We ran DFT-r2SCAN on La2TiIr4Ga3 in P-4m2 and found that its mean Bader charge (La) is 1.61 e, its mean Bader charge (Ti) is 1.40 e, its mean Bader charge (Ir) is -1.41 e and its mean Bader charge (Ga) is 0.34 e.

We ran r2SCAN+U on CaFe2O4 in Pnma and found that its mean Bader charge (Ca) is 1.56 e, its mean Bader charge (Fe) is 1.89 e and its mean Bader charge (O) is -1.34 e.

We ran DFT-r2SCAN on ordered Zr<sub>0.5</sub>Ti<sub>0.5</sub>Al in P4/mmm and found that its mean Bader charge (Zr) is 0.72 e, its mean Bader charge (Ti) is 0.81 e and its mean Bader charge (Al) is -0.77 e.

We ran DFT-r2SCAN on TaPt<sub>8</sub> in I4/mmm and found that its mean Bader charge (Ta) is 1.93 e and its mean Bader charge (Pt) is -0.24 e.

When MgPd<sub>6</sub>Pt<sub>5</sub> in Cmmm is calculated with DFT-r2SCAN, the mean Bader charge (Mg) is 1.64 e, the mean Bader charge (Pd) is -0.04 e and the mean Bader charge (Pt) is -0.28 e.

We ran DFT-r2SCAN on SrPd2Al2 in I4/mmm and found that its mean Bader charge (Sr) is 1.39 e, its mean Bader charge (Pd) is -2.24 e and its mean Bader charge (Al) is 1.55 e.

When CuP<sub>4</sub>Se<sub>4</sub>I in Cmce is calculated with r2SCAN+rVV10, the mean Bader charge (Cu) is 0.35 e, the mean Bader charge (P) is 0.24 e, the mean Bader charge (Se) is -0.23 e and the mean Bader charge (I) is -0.42 e.

When Mg<sub>2</sub>MnSnO<sub>6</sub> in R3 is calculated with r2SCAN+U, the mean Bader charge (Mg) is 1.76 e, the mean Bader charge (Mn) is 2.04 e, the mean Bader charge (Sn) is 2.54 e and the mean Bader charge (O) is -1.35 e.

When YRhCu in Cmcm is calculated with DFT-r2SCAN, the mean Bader charge (Y) is 1.63 e, the mean Bader charge (Rh) is -1.33 e and the mean Bader charge (Cu) is -0.30 e.

When CoMnGaO<sub>4</sub> in P4<sub>1</sub>22 is calculated with r2SCAN+U, the mean Bader charge (Co) is 1.38 e, the mean Bader charge (Mn) is 1.82 e, the mean Bader charge (Ga) is 1.98 e and the mean Bader charge (O) is -1.30 e.

We ran DFT-r2SCAN on Ti<sub>2</sub>NbSnN in Cmcm and found that its mean Bader charge (Ti) is 1.29 e, its mean Bader charge (Nb) is 0.66 e, its mean Bader charge (Sn) is -1.36 e and its mean Bader charge (N) is -1.89 e.

When Ca<sub>6</sub>NpO<sub>8</sub> in Fm-3m is calculated with r2SCAN+U, the mean Bader charge (Ca) is 1.55 e, the mean Bader charge (Np) is 2.32 e and the mean Bader charge (O) is -1.45 e.

When magnesium zirconate in R3c is calculated with DFT-r2SCAN, the mean Bader charge (Mg) is 1.76 e, the mean Bader charge (Zr) is 2.66 e and the mean Bader charge (O) is -1.47 e.

When Sr2Ni3RhSn4 in P-4m2 is calculated with DFT-r2SCAN, the mean Bader charge (Sr) is 1.39 e, the mean Bader charge (Ni) is -0.55 e, the mean Bader charge (Rh) is -0.88 e and the mean Bader charge (Sn) is -0.06 e.

We ran r2SCAN+rVV10 on Ba<sub>6</sub>N<sub>3</sub>H<sub>2</sub>Cl in P-3m1 and found that its mean Bader charge (Ba) is 1.32 e, its mean Bader charge (N) is -1.84 e, its mean Bader charge (H) is -0.77 e and its mean Bader charge (Cl) is -0.85 e.

When MnGeN2 in Pna21 is calculated with DFT-r2SCAN, the mean Bader charge (Mn) is 1.31 e, the mean Bader charge (Ge) is 2.07 e and the mean Bader charge (N) is -1.69 e.